DFT results

- alpha-Al2O3 (R-3c), C on O's site next to C on O's site, charge 0, C1 symmetry: HSE06 at r2SCAN's lattice C-C bond distance at the defect site 1.428 Å
- 4H-carborundum, C_i-Ti_Si, polytype 4H, total charge Q = -1, local symmetry Cs: HSE06 at r2SCAN's lattice C-C bond distance at the defect site 1.381 Å